DFT results

When diffusion of Mn in bulk bcc Mo is calculated with RPBE (remark: the same calculation in r2SCAN missed its lab check), the Mn_Mo–V_Mo pair migration barrier is 1.13 eV.

We ran DD-PBE0 on HSE06 geometries on the V_Ga–H_i center in zincblende gallium phosphide (F-43m, cubic) (charge -1, spin 1/2, about Cs symmetry, nucleus: H with 1 P at 1.42 Å, part of the defect, 2.98 Å from the atom with the most spin) and found that its isotropic ¹H HFCC a_iso is 0.49 MHz, its ¹H dipolar hyperfine coupling T (A∥ = a_iso + 2T) is 2.08 MHz and its site spin magnetisation (Voronoi-cell integration) is 0.018 electrons.

When Mg single adatom on hydroxylated α-Al2O3 (0001), bridging OH density 15.3 nm⁻² (unreacted with the surface) is calculated with rev-vdW-DF2 (remark: the same calculation in r2SCAN+rVV10 missed its lab check), the Eb = E_slab + E_atom − E_slab+atom is 0.41 eV.

We ran HISS on N_O near the a-Al2O3/a-InGa3Zn2O8 interface (6.3 Å into the amorphous InGa3Zn2O8 from interface 1, at a site bonded to 1 Ga + 2 In + 1 Zn) (remark: one site in one model; includes a wider rearrangement of the stack; a lower state of another sort isn't counted; not converged with the cell's size; an unsure charge correction; the same calculation in HSE06 missed its lab check) and found that its effective U for charge state +4 is -0.06 eV.

When an adatom of phosphorus on the TiSi(210) surface terminated by a mixed silicon–titanium layer (axes b < c < a, 1.0 P atoms/nm², most stable site) is calculated with rev-vdW-DF2, the frozen-host frequency of the lowest-lying of the three vibrational modes of the phosphorus atom is 155 1/cm, the middle of the three vibrational frequencies of P (host atoms fixed) is 223 1/cm and the highest of the three vibrational frequencies of P (host atoms fixed) is 325 1/cm.

When S on O's site in α-Ga2O3 (R-3c) is calculated with HSE06, the nearest-neighbour distance dNN of S (neighbour: O), charge +4 is 1.59 Å and the sulfur displacement from the lattice site in the +4 charge state is 1.44 Å.

When the Sb primary knock-on atom (PKA) in cubic gallium antimonide (F-43m, cubic) (bonded to 4 Ga, 144-atom cell at 0 K, kicked along [1 0.08 0.09], 55° from pointing at a bonded neighbour, on a line that passes 1.6 Å from the Ga atom 4.8 Å ahead, one trajectory after a recoil of 13.1 eV) is calculated with r²SCAN molecular dynamics, the kinetic energy of the primary knock-on atom at 866.12 fs is 0.08 eV, the kinetic energy of the primary knock-on atom at 1293.57 fs is 0.17 eV and the kinetic energy of the primary knock-on atom at 1938.57 fs is 0.04 eV.

When an O atom (bonded to 3 Ga; 3.01 Å from the defect) at interstitial H (charge +1; as a hydroxyl; nearest metals Ga at 2.5 Å, Ga at 2.7 Å, Ga at 2.7 Å, In at 2.7 Å and Ga at 3.3 Å) in amorphous In-Ga mixed oxide with a molar In-to-Ga ratio of 1:2 is calculated with LAK on r²SCAN geometries (remark: such values missed their lab check; a learned potential made the glass), the C_Q(¹⁷O) is 4.15 MHz.